Computed values

compound & space group & system & method & result \\
\hline
ZrNbSe4 & P2/m & +1.5% uniaxial strain along [001] & rev-vdW-DF2 & atomic volume 23.3 Å³/atom \\
Ga5AlP2As4 & Pmm2 & +3.6% shear strain between [010] and [001] & SCAN & computed direct gap E$_g$,dir 1.276 eV \\